HSE12s predicts that PtSc6Te2 [P31m] has an average DOS within approximately ±0.4 eV of the Fermi level of 0.800 states/eV per atom.
MVS predicts that Ti6N5 [C2/m] has an average DOS within approximately ±0.4 eV of the Fermi level of 0.405 states/eV per atom.
TASK predicts that a neutral vacant nickel site in Ni2Se3 [R-3c] (30-atom supercell) has an average DOS within approximately ±0.4 eV of the Fermi level of 0.567 states/eV per atom.
r2SCAN gives boron substituting for carbon (site 2 of 3) in Zr8C5N3 [R-3m] (site fraction 1/10) an average DOS within approximately ±0.4 eV of the Fermi level of 0.222 states/eV per atom.
r2SCAN predicts that a neutral vacant gallium site in GaFeMn6N2 [Fm-3m] (40-atom supercell) has an average DOS within approximately ±0.4 eV of the Fermi level of 0.604 states/eV per atom, a degree of spin polarisation around E_F of -42.19 %, a total spin magnetic moment of the cell of 91.88 μB and a largest local magnetic moment (spin contribution) of 3.216 μB.
TM predicts that AlInAg6 [R-3] has an average DOS within approximately ±0.4 eV of the Fermi level of 0.281 states/eV per atom.
r²SCAN+SOC predicts that MoV5 [P-3m1] has an average DOS within approximately ±0.4 eV of the Fermi level of 1.349 states/eV per atom.
PBEsol gives Nb substituting for Ta (site 2 of 2) in TaIr [Pmma] (8.33% Nb) an average DOS within approximately ±0.4 eV of the Fermi level of 0.766 states/eV per atom.
SCAN predicts that indium substituting for nickel in Co2NiS4 [I41/amd] (site fraction 1/4) has an average DOS within approximately ±0.4 eV of the Fermi level of 0.483 states/eV per atom.
BEEF-vdW gives scandium substituting for ruthenium in Ru2B3 [P63/mmc] (site fraction 1/16) an average DOS within approximately ±0.4 eV of the Fermi level of 0.253 states/eV per atom.
HSE06 predicts that HfTi4MoN6 [C2/m] has an average DOS within approximately ±0.4 eV of the Fermi level of 0.302 states/eV per atom.
HSEsol predicts that a neutral vacant iron site in Fe3Mg2P [R-3m] (24-atom supercell) (remark: not the ground state; doubtful: the cells may be in different spin or electronic states, so their differences needn't come from the stated change) has an average DOS within approximately ±0.4 eV of the Fermi level of 0.345 states/eV per atom, a degree of spin polarisation around E_F of -21.25 % and a total spin magnetic moment of the cell of 27.73 μB.